MACE-MPA-0 (machine-learned potential) gives orthorhombic CuBiSCl₂ (space group Cmcm) (-3% uniaxial strain along [010], other dimensions held) an energy relative to the unstrained cell of 2.326 meV/atom and a uniaxial stress, positive in tension of -1.171 GPa.

DFT (PBE) predicts that MgZn3Te4 (space group P3m1) has a density of 4.936 g/cm³, a mean distance to the nearest neighbour of 2.694 Å, a lattice constant a of 4.413 Å, a lattice constant c of 14.58 Å and a mean distance from the Mg site to its 4 nearest neighbours of 2.776 Å.

DFT-LDA predicts that tetragonal Zr₂AgCuSi₄ (space group P-4m2) (-0.5% uniaxial strain along [110]) has a density of states within about 0.2 eV of the Fermi level of 0.388 states/eV per atom, an energy relative to the unstrained cell of 0.276 meV/atom and a uniaxial stress, positive in tension of -1.294 GPa.

DFT (PBE) gives PdCd3 (space group Pm-3m) (remark: doubtful) a density of states within about 0.2 eV of the Fermi level of 0.324 states/eV per atom.

DFT (PBE) predicts that trigonal GaSc₂N₃ (space group P3m1) has a static permittivity of 13.9.

DFT (PBE) predicts that rhombohedral thallium bismuth selenide (space group R-3m) (remark: doubtful: the gap is so narrow that the bands may be inverted) has a mean electron mass of 0.10 electron masses.

MACE-MPA-0 (machine-learned potential) gives tetragonal IrCu (space group P4/mmm) a bulk modulus of 217 GPa.

DFT (r2SCAN) predicts that La2ScAlO6 (space group P-6m2) has a calculated band gap of 3.65 eV.